Si(100)-(2×1), with one F on each dimer atom, etch step Cl2(g) → Cl (on a further Si) + Cl (on a further Si), with the surface's Si-Si parted (the first reaction of Cl2 near the Si-Si back bond of (*Si)SiF3; once the site has reacted with 2 F2), 1.18 nm² cell by r2SCAN+rVV10 -> ZPE(TS) − ZPE(adsorbed reactant) -0.01 eV, ZPE correction to ETS (referenced to the separated reactants) 0.01 eV, zero-point energy term in the adsorption energy of the pre-reaction complex 0.01 eV, change in zero-point energy from the separated reactants to the product 0.04 eV
OH-functionalized amorphous SiO₂ at 4.1 OH/nm², etch step (*O)3SiF + CF2(g) → (*O)2SiF-CF2-*O (CF2 inserting into the Si-O back bond), at a site with one Si that starts bonded to F at 1.56, O at 1.61, O at 1.62 and O at 1.63 Å, whose 1.61 Å bond breaks, 1.45 nm² cell by r2SCAN+rVV10 (remark: one patch of a glass that a learned potential made; one site of one small amorphous model; the surface is metastable, as it has a lower form) -> ZPE(TS) − ZPE(adsorbed reactant) 0.03 eV, ZPE correction to ETS (referenced to the separated reactants) 0.08 eV, zero-point energy term in the adsorption energy of the pre-reaction complex 0.04 eV, change in zero-point energy from the separated reactants to the product 0.11 eV